With r2SCAN, we obtain for the aluminium nitride (112̄2) surface in P6₃mc (wurtzite structure, 18.4 Å slab, relaxed in the 1×1 cell, a corrugated cut whose sides interlock by 0.31 Å, with Al outermost on one side and N on the other, on the side cut with Al outermost, for the Al atom 1.00 Å below the outermost atom) (remark: may depend on the slab's thickness) an outward displacement from the bulk site of -0.01 Å, a lateral displacement from the bulk site of 0.26 Å, a Bader charge of 1.79 e, a shortest Al-N distance of 1.88 Å and an atomic magnetic moment of 0.08 μB. Calculations on the [011]-oriented step edge on the (100) face of nickel in Fm3̄m (vicinal (11 1̄ 1), 13.5 Å terraces, step height 1 ML, no reconstruction, Ni site with CN = 7 for r_cut = 2.94 Å) with PBEsol yield an outward displacement from the bulk site (normal to the vicinal surface) of -0.11 Å, a mean change in its bond lengths from the bulk of -1.9 %, a centre of its occupied d states (relative to the Fermi level) of -1.67 eV and an atomic magnetic moment of 0.74 μB. Calculations on the (10-11) surface of VSi2 in P6222 (C40 structure, 16.7 Å slab, relaxed in the 1×1 cell, a corrugated cut whose sides interlock by 0.03 Å, with Si outermost on both sides, for the outermost Si atom) with r2SCAN (remark: r2SCAN probably overstates the clean faces' magnetism) yield an outward displacement from the bulk site of -0.11 Å, a lateral displacement from the bulk site of 0.66 Å, a Bader charge of -0.32 e and a shortest Si-Si distance of 2.35 Å. With r2SCAN, we obtain for the titanium(IV) oxide (111) surface in P4₂/mnm (rutile structure, 15.3-Å-thick slab, (1×1) relaxation cell, corrugated cleavage with 0.24 Å interlock, both faces O-terminated, on one face the O atom 2.23 Å beneath the topmost atom) (remark: may depend on the slab's thickness; the clean faces are a reconstruction, which may need heat to form) an outward displacement from the bulk site of 0.14 Å, a lateral displacement from the bulk site of 0.48 Å, a Bader charge of -1.17 e and a shortest O-Ti distance of 1.872 Å. With r2SCAN, we obtain for the molybdenum hemicarbide (100) surface in Pbcn (ζ-Fe2N-type structure, axes a < c < b, 18.9 Å slab, relaxed in the 1×1 cell, a cut that shares one atomic plane's atoms between the two sides, with C outermost on both sides, for the Mo atom 0.98 Å below the outermost atom) an outward displacement from the bulk site of -0.07 Å, a lateral displacement from the bulk site of 0.08 Å, a Bader charge of 0.59 e and a shortest Mo-C distance of 2.004 Å. With r2SCAN, we obtain for the lead monoselenide (100) surface in Fm3̄m (15.4 Å thick slab, relaxed (1×1) surface cell, cleaved between planes 3.09 Å apart, both surfaces terminated by Pb and Se, topmost Se atom) an outward displacement from the bulk site of -0.10 Å, a lateral displacement from the bulk site of 0.00 Å, a Bader charge of -0.95 e and a shortest Se-Pb distance of 2.928 Å. With r2SCAN, we obtain for the RuTi (111) surface in Pm3̄m (Ti termination, Ru site 2.49 Å deeper than the outermost atom, 15.9 Å slab with Ru-terminated back face, cleaved at a 0.89 Å interplanar gap, geometry optimized with 1×1 periodicity) (remark: r2SCAN probably overstates the clean faces' magnetism) an outward displacement from the bulk site of 0.01 Å, a lateral displacement from the bulk site of 0.00 Å, a Bader charge of -1.36 e, a shortest Ru-Ti distance of 2.495 Å and an atomic magnetic moment of 0.00 μB. Calculations on a kink in a densely packed, square-faceted step of type A on the (111) facet of metallic rhodium in Fm3̄m (stepped and kinked (659) surface, not reconstructed, inter-kink distance = 9.3 Å, terrace width = 8.8 Å, at the Rh site coordinated by 11 atoms within 3.20 Å) with PBEsol yield an outward displacement from the bulk site (normal to the vicinal surface) of 0.04 Å, a mean change in its bond lengths from the bulk of -0.3 % and a centre of its occupied d states (relative to the Fermi level) of -2.93 eV.